Computed values

DD-PBE0 run on NbCoPb (F-43m) finished: calculated direct band gap = 1.389 eV
mTASK run on HfZr2S6 (R-3) finished: calculated direct band gap = 2.401 eV
CAM-B3LYP run on Hg5MgS3Se3 (P3m1) finished: calculated direct band gap = 2.802 eV
DFT-HSE06 run on AgInSiSe4 (I-4) finished: calculated direct band gap = 2.298 eV